At the rev-vdW-DF2 level, Hf$_2$ZnCd (P4/mmm) (remark: doubtful: it includes the strain energy of another functional's geometry) shows a heat of formation of -0.10 eV/atom. At the r²SCAN level, Hg$_2$ZnSeTe$_2$ (Cm) shows a heat of formation of -0.35 eV/atom. At the rVV10 level, Hf$_3$Se$_4$Te$_2$ (P-3m1) shows a heat of formation of -1.10 eV/atom. At the GGA-PBEsol level, PdRhIn$_2$ (Fm-3m) shows a heat of formation of -0.45 eV/atom. According to HSE, CaCuAl (I4/mmm) (remark: doubtful: it includes the strain energy of another functional's geometry) has a heat of formation of -0.25 eV/atom. According to revTPSS, Al$_4$Se$_3$SCl$_4$ (P1) (remark: doubtful: it includes the strain energy of another functional's geometry) has a heat of formation of -1.21 eV/atom. According to DFT-LDA, LaTi$_2$Si$_2$C (P4/mmm) has a heat of formation of -0.82 eV/atom. According to MS0, Mn$_2$As$_5$P$_3$ (P1) has a heat of formation of -0.16 eV/atom.